Computed values

FrRbK2BrCl3 (No. 6)
functional: LAK
remark: doubtful: it includes the strain energy of another functional's geometry
mixing energy relative to FrRbK2Cl4 and FrRbK2Br4 in the P2/m structure: 1.425 meV per atom